Calculated properties

## CuInSTe in Cc, (010) surface, 8.2 Å film
HSE03 results
conduction band minimum below the vacuum level: 3.9 eV

## Gd2S3-type Y2O3
GW (G0W0@PBE) results
calculated band-gap energy: 4.2 eV
experiment: Y2O3 (Ia-3): band gap 5.6 eV (approximate)

## ordered Mo0.5W0.5O3 in P4mm, Ta replacing W, 1-in-4 replacement
mBJ results
calculated width of the largest electronic gap close to EF: 1.281 eV
calculated HOMO-LUMO gap: 0.000 eV

## Mg5Rh6Bi in C2/m, neutral Mg-on-Rh antisite (8-fold site), 36-atom cell
AM05 results
density of states within about 0.4 eV of the Fermi energy: 0.304 states/eV per atom